First-principles data

compound & symmetry & functional & remark & ΔE (vs. P3m1 phase) [meV atom⁻¹] \\
\hline
CSi & P6$_3$/mmc, No. 194 & PBE & doubtful: it includes the strain energy of another functional's geometry & 787.8 \\